Simulation summary

According to r2SCAN meta-GGA, cubic hafnium vanadium nitride (Hf₃VN₄) (space group Pm3̄m) (remark: not the ground state; doubtful: the cells may be in different spin or electronic states, so their differences needn't come from the stated change) has a mixing energy relative to HfN and VN in the Fm3̄m structure of -70.07 meV/atom.
According to SevenNet-l3i5 (machine-learned potential), cubic hafnium vanadium nitride (HfV₃N₄) (space group Pm3̄m) (remark: doubtful: the cell and its end members may not have kept one structure) has a mixing energy relative to HfN and VN in the Fm3̄m structure of 50.24 meV/atom.